Compound & Case & Functional & Remark & Thermochemical threshold energy at 0 K [eV] \\
\hline
the gas-phase dissociative ionization e⁻ + SFCl → SF + Cl⁺ + 2 e⁻ & - & B2GP-PLYP-D3(BJ)//ωB97X-D3(BJ) & not checked against measurements & 15.55 \\
the gas-phase dissociative ionization e⁻ + HNEtMe → NHEt + CH3⁺ + 2 e⁻ & parent molecule: ethylmethylamine & PBE0-D3(BJ)//ωB97X-D3(BJ) & - & 13.32 \\
electron-impact fragmentation of LaCl2I gas into the cation LaCl2⁺ and the atomic anion I⁻ & - & ωB97M-V//ωB97X-D3(BJ) & not checked against measurements & 6.79 \\
the gas-phase dissociative electron attachment e⁻ + ZrEtCl3 → ZrCl3 + C2H5⁻ & - & B2GP-PLYP-D3(BJ)//ωB97X-D3(BJ) & not checked against measurements & 3.19 \\
the gas-phase dissociative electron attachment e⁻ + Si(OH)(OtBu) → Si(OtBu) + OH⁻ & - & r²SCAN-D4//ωB97X-D3(BJ) & not checked against measurements & 3.53 \\
gas-phase dissociative ionization e⁻ + Ti(C5Me5)(OMe) → Ti(OMe)⁺ + C5Me5 + 2 e⁻ & - & r²SCAN-D4//ωB97X-D3(BJ) & not checked against measurements & 10.22 \\
gas-phase electron-impact dissociative ionization e + AlBr2 → AlBr⁺ + Br + 2e & - & B2GP-PLYP-D3(BJ)//ωB97X-D3(BJ) & not checked against measurements & 11.31 \\
gas-phase electron-impact dissociative ionization e + Ge(O)H → GeH⁺ + O + 2e & - & r²SCAN-D4//ωB97X-D3(BJ) & not checked against measurements & 12.79 \\